First-principles data

At the PBEsol level, tin gallium germanide (SnGaGe2) [Pmm2] (fixed SnSiGe2 cell) shows a mean nearest-neighbour distance of 2.677 Å and an average of the 6 shortest interatomic distances from the Ga site of 2.785 Å.